Simulation summary

compound & symmetry & method & result \\
\hline
BaPt2Au4 & I4/mmm & r²SCAN & real part of the relative permittivity at 633 nm 0.51; imaginary relative permittivity (2nk) at 633 nm 17 \\
CeTh3Bi4 & Cmmm & r2SCAN+rVV10 & unscreened plasma frequency 3.60 eV; root-mean-square Fermi velocity 4.93 ×10⁵ m/s; electrical resistivity times electron MFP 19.7 ×10⁻¹⁶ Ω m²; min. plasma freq. 3.56 eV; ħω_p (max) 3.64 eV; resistivity–mean free path product along the best axis 19.4 ×10⁻¹⁶ Ω m² \\
La2NiZn3Ga4 & P-4m2 & r²SCAN & Ni quadrupolar coupling constant C_Q (absolute value) 2.56 MHz; highest-frequency Ni NQR line 1.28 MHz \\
La5Pd2Au5 & C2/m & r²SCAN & small-sphere absorption in water over the 400–700 nm range 25 μm²/μm³; small-sphere absorption in water over the 700–1350 nm range 6.0 μm²/μm³ \\
C24H32CoN10O10 & P-1 & HSE & calculated smallest direct band-gap energy E_g,dir 3.50 eV \\
Yb(NH2)2 & I41/amd & r²SCAN & interband part of Im ε(ω) at a photon energy of 0.5 eV 4.0; interband part of Im ε(ω) at a photon energy of 0.75 eV 1.4; interband part of Im ε(ω) at a photon energy of 1 eV 1.2; interband part of Im ε(ω) at a photon energy of 1.25 eV 1.6; interband part of Im ε(ω) at a photon energy of 1.5 eV 1.9; interband part of Im ε(ω) at a photon energy of 2 eV 2.1 \\
NaScCl4 & Pbcn & HSE & calculated smallest direct band-gap energy E_g,dir 5.38 eV; calculated band gap including spin-orbit coupling 5.31 eV \\
orthorhombic NiGe & Pnma & r²SCAN & mean Ni Bader volume 11.9 Å³; mean Ge Bader volume 14.7 Å³ \\
Ag2Zn2Al & C2/c & r²SCAN & worst-axis ρ_0λ 11.8 ×10⁻¹⁶ Ω m² \\
Sr2PtCu3As4 & P-4m2 & r²SCAN & average QTAIM charge of Sr 1.42 e; average QTAIM charge of Pt -0.72 e; average QTAIM charge of Cu 0.08 e; average QTAIM charge of As -0.59 e \\
B27 FeB & - & r²SCAN & single-crystal elastic constant C44 190 GPa; single-crystal elastic constant C55 155 GPa; single-crystal elastic constant C66 194 GPa \\
RuRhPt & Imm2 & r²SCAN & N(E_F) 1.06 per eV per atom \\
Ca2Pt2InGa3 & Cm & r²SCAN & total DOS at the Fermi energy calculated with SOC 0.39 per eV per atom \\
Na2Li3TlI6 & C2/m & r2SCAN+rVV10 & energy above the convex hull 26 meV/atom; E_coh 2.78 eV per atom; crystallographic density D_x 4.56 g cm⁻³; ΔE_f with SOC -1.242 eV per atom \\
C14H14O2 & P-1 & r2SCAN+rVV10 shifted to the HSE06 gap & refractive index n (λ → ∞) 1.75; high-frequency dielectric constant 3.05; refractive index at 589 nm 1.78; birefringence in the long-wavelength limit 0.319; birefringence (λ = 589 nm) 0.357; Abbe number (ν_d) 29 \\
TiNiPt2 & P4/mmm & r²SCAN & volume 13.9 Å³ per atom \\